Computed values

Al<sub>2</sub>As<sub>5</sub>Ga<sub>4</sub>Sb (No. 5) by r2SCAN -> mean distance from Sb to its 6 nearest neighbours 2.885 Å, mean distance from As to its 6 nearest neighbours 2.755 Å
AsPSb<sub>2</sub>Sc<sub>4</sub> (No. 10) by r2SCAN -> mean distance from Sb to its 6 nearest neighbours 2.918 Å